{"compound": "triclinic SrCa3Rh", "space_group": "P-1", "system": "neutral Ca vacancy (10-fold site), 30-atom cell, from the pure elements", "method": "r2SCAN+SOC", "remark": "doubtful: it includes the strain energy of another functional's geometry", "formation energy [eV]": 1.6}
{"compound": "tetragonal Au5Ag4", "space_group": "I4/mmm", "system": "neutral Ag vacancy, 27-atom cell, Au-rich", "method": "GGA-PBEsol", "formation energy [eV]": 0.6}
{"compound": "hexagonal ScV2B6", "space_group": "P6/mmm", "system": "neutral native B interstitial, 27-atom cell, from the pure elements", "method": "HSE", "remark": "doubtful: it includes the strain energy of another functional's geometry", "formation energy [eV]": 3.6}
{"compound": "monoclinic In6AlP2As5", "space_group": "Cm", "system": "neutral In vacancy (site 4 of 6), 42-atom cell, from the pure elements", "method": "PET-OMat-S (machine-learned potential)", "formation energy [eV]": 3.6}